## tetragonal TaNi9Sb2 (space group P4/mmm), tantalum-site tungsten, substitution level 1/4
optB88-vdW results
density of states within about 0.4 eV of the Fermi level: 0.717 states/eV per atom

## Ca3Pt2Ge3 (space group P21/m)
TM results
density of states within about 0.4 eV of the Fermi level: 0.498 states/eV per atom

## orthorhombic Hf2Ga2Al (space group Fdd2), neutral aluminum antisite on the hafnium site, supercell of 30 atoms
AM05 results
density of states within about 0.4 eV of the Fermi level: 0.460 states/eV per atom

## Sr2IrCu3Ga4 (space group P-4m2), neutral Cu-on-Ga antisite (site 3 of 3), 30-atom cell
DFT-HSE06 results
density of states within about 0.4 eV of the Fermi level: 0.388 states/eV per atom

## tetragonal Sc2AuAg3 (space group P4mm), scandium-site magnesium (next to 9 Ag and 1 Au), substitution level 1/8
DFT-r2SCAN results
density of states within about 0.4 eV of the Fermi level: 0.408 states/eV per atom

## InAlTe3 (space group R3m), Ga substituting for Al, 1 in 7
r2SCAN+rVV10 results
density of states within about 0.4 eV of the Fermi level: 0.077 states/eV per atom

## Hf6VCN6 (space group I4/mmm), F substituting for N (site 1 of 3), 16.7% F
EV93 results
density of states within about 0.4 eV of the Fermi level: 0.349 states/eV per atom

## triclinic AuAsTe (space group P-1)
DFT-HSE06 results
density of states within about 0.4 eV of the Fermi level: 0.292 states/eV per atom